DFT results

crystal	space group	method	remark	result
Sc2IrO6	P312	DFT (r2SCAN)	-	maximum magnetic moment on an individual atom 1.04 μ_B; saturation magnetisation μ_0M_s 0.00 T; energy gain of the FM state over the most stable alternative spin configuration -106.9 meV per magnetic atom
tetragonal SrMn₂Si₂	No. 139	DFT (r2SCAN)	-	maximum magnetic moment on an individual atom 3.65 μ_B; saturation magnetisation μ_0M_s 0.00 T; magnitude of the spin polarization at the Fermi level 0.0 %; energy gain of the FM state over the most stable alternative spin configuration -314.5 meV per magnetic atom
YbIr2	Fd-3m	DFT (r2SCAN)	-	maximum magnetic moment on an individual atom 0.43 μ_B; saturation magnetisation μ_0M_s 0.00 T; magnitude of the spin polarization at the Fermi level 0.0 %; energy gain of the FM state over the most stable alternative spin configuration -20 meV per magnetic atom
ZnFe2Se4	I-42m	DFT (r2SCAN)	-	maximum magnetic moment on an individual atom 3.47 μ_B; saturation magnetisation μ_0M_s 0.00 T; energy gain of the FM state over the most stable alternative spin configuration -461 meV per magnetic atom
triclinic Ag₂Ni₅O₁₂	No. 2	DFT (r2SCAN)	-	maximum magnetic moment on an individual atom 0.27 μ_B; saturation magnetisation μ_0M_s 0.11 T; magnitude of the spin polarization at the Fermi level 96 %; energy gain of the FM state over the most stable alternative spin configuration 15 meV per magnetic atom
tetragonal SrCrSi₂O₆	No. 83	r²SCAN+U	-	maximum magnetic moment on an individual atom 2.87 μ_B; saturation magnetisation μ_0M_s 0.00 T; energy gain of the FM state over the most stable alternative spin configuration -333.6 meV per magnetic atom
monoclinic CoSbF₆	No. 3	r²SCAN+U	-	maximum magnetic moment on an individual atom 2.58 μ_B; saturation magnetisation μ_0M_s 0.00 T; energy gain of the FM state over the most stable alternative spin configuration -1 meV per magnetic atom
YCd(CO3)2	R-3	DFT (r2SCAN)	the magnetic order is undecided	maximum magnetic moment on an individual atom 0.18 μ_B; saturation magnetisation μ_0M_s 0.05 T; magnitude of the spin polarization at the Fermi level 55 %; energy gain of the FM state over the most stable alternative spin configuration 0.2 meV per magnetic atom